Simulation summary

Task: estimate the r2SCAN meta-GGA result for Ag<sub>2</sub>CdSiS<sub>2</sub>Se<sub>2</sub> [C2] (+1.6% strain applied along the [010] axis).
Answer: volume 23.9 Å³/atom

Q: What does DFT-LDA give for half-Heusler HfPtPb [F-43m] (remark: without LO-TO splitting)?
A: The highest zone-center phonon frequency is 158 cm-1.

Task: estimate the HSE06 hybrid DFT result for Fe<sub>5</sub>Ge<sub>2</sub> [Ibam] (+2% equibiaxial strain in (001), other strain components zero).
Answer: net magnetic moment 1.98 μB/atom

Q: What does AM05 give for Ir<sub>3</sub>GaC [Pm-3m]?
A: The formation energy is 0.35 eV/atom.

Q: What does MACE-MPA-0 (machine-learned potential) give for BaPdRhGe2 [C2]?
A: The elastic Debye temperature is 218.7 K.

Q: What does GGA-PBEsol give for Ni<sub>5</sub>PdGe<sub>3</sub> [Amm2]?
A: The density is 9.352 g/cm³, the mean distance to the nearest neighbour is 2.342 Å, the lattice constant a is 3.072 Å, the lattice constant b is 11.16 Å, the lattice constant c is 6.399 Å and the mean distance from the Ni site to its first shell of neighbours is 2.502 Å.

Task: estimate the r2SCAN meta-GGA result for NpF<sub>3</sub> [P6<sub>3</sub>/m].
Answer: net magnetic moment 1.00 μB/atom

Task: estimate the GW (G0W0@PBEsol) result for SrAl<sub>2</sub>ZrO<sub>6</sub> [R32].
Answer: calculated smallest direct gap 5.265 eV

Q: What does GFN1-xTB (tight binding) give for Zr<sub>3</sub>Se<sub>2</sub> [I4/mmm] (P = 4.5 GPa)?
A: The calculated band gap is 0.00 eV.

Task: estimate the HSE12 result for Ti<sub>2</sub>HfS<sub>4</sub>Se<sub>2</sub> [Cm].
Answer: calculated band gap 0.95 eV

Q: What does r2SCAN meta-GGA give for strontium calcium yttrium oxide (SrCaY4O8) [F-43m]?
A: The calculated smallest direct gap is 4.772 eV.

Q: What does r2SCAN meta-GGA give for CaC<sub>2</sub>-III (remark: doubtful)?
A: The hole mass (harmonic mean over directions) is 2.583 m_e.